Calculations on BiMgF5 in Immm with DFT-r2SCAN yield a hull distance of 123 meV atom⁻¹, an atomisation energy per atom of 4.21 eV per atom, a density of 5.07 g cm⁻³ and a ΔE_f with SOC of -2.925 eV per atom.